With rVV10, we obtain for TaPt3Se8 in C2/m an average volume per atom of 22.8 Å^3/atom.